Simulation summary

AgInTeSe (P2$_1$, #4) by hybrid DFT (HSE06) (remark: doubtful: it includes the strain energy of another functional's geometry) → energy of mixing from AgInTe2 and AgInSe2 in the P21 structure 12.21 meV/atom